Computed values

PBEsol on HSE06 geometries predicts that substitutional Zn on the Si site in 3C-SiC (3C polytype, charge -1, spin 1/2, about C3v symmetry, nucleus: Si with 4 C at 1.84 to 1.90 Å, 4.93 Å from the atom with the most spin, mean of 3 alike) has a net spin within the atom's Voronoi cell of 0.010 electrons.